PBE+D3(BJ) run on Bi4Sb2Te9 in C2/m, sheet, 2 layers finished: conduction band minimum below the vacuum level = 4.38 eV
r2SCAN+rVV10 run on ordered GaSe0.5S0.5 in P63mc, isolated sheet, 1 layer (remark: doubtful) finished: conduction band minimum below the vacuum level = 3.52 eV
AM05 run on orthorhombic MgN2Si(1 0 0) slab, 5.3 Å film finished: conduction band minimum below the vacuum level = 2.10 eV
PBE run on ordered In0.5Al0.5Te, isolated sheet (remark: doubtful) finished: conduction band minimum below the vacuum level = 3.50 eV